First-principles data

PdCu3 in No. 139 was studied in EAM (force field), where its minimum optical phonon frequency ω_min at the Γ point (imaginary modes negative) equals 147.0 cm⁻¹.